First-principles data

CoRhSe4 [P21/c] was studied in DFT (r2SCAN), where its volume equals 18 Å³ per atom.
Cs₃AmO₂Cl₄ [C2/c, No. 15] was studied in r2SCAN+rVV10, where its volume equals 31 Å³ per atom.
ScPdGa [Pnma, No. 62] was studied in DFT (r2SCAN), where its volume equals 17 Å³ per atom.
MnAl₅ [P6̄2m, No. 189] was studied in DFT (r2SCAN), where its volume equals 15 Å³ per atom.
BaPdZnAs₂ [I4̄m2, No. 119] was studied in DFT (r2SCAN), where its volume equals 22 Å³ per atom.
Within DFT (r2SCAN), CoPt₁₂Ga₃ [P4/mmm, No. 123] is found to have a volume of 15 Å³ per atom.
SrIrGa₃Al [Pmma, No. 51] was studied in DFT (r2SCAN), where its volume equals 19 Å³ per atom.
Within DFT (r2SCAN), Ba₂AlGe₂ [C2/m, No. 12] is found to have a volume of 31 Å³ per atom.